vacancy-compensated Gd-doped HfO$_2$ (monoclinic, P21/c) with 6.25% Gd on cation sites and 1.56% vacancies on O sites, 0 GPa, Hf$_{30}$Gd$_2$O$_{63}$ quasirandom supercell, single configuration by LDA (remark: not checked against measurements; 4f levels left out) -> computed electronic band gap (counting any defect levels) 3.8 eV
monoclinic (P21/c) HfO2 with Mg on 3.12% of the cation sites and compensating vacancies on 1.56% of the O sites, clamped to the polar phase's (001) plane at -1% biaxial strain, in its own lowest orientation, one quasi-random Hf31MgO63 cell by HSE06 on r2SCAN+rVV10 geometries (remark: not checked against measurements) -> computed electronic band gap (counting any defect levels) 5.7 eV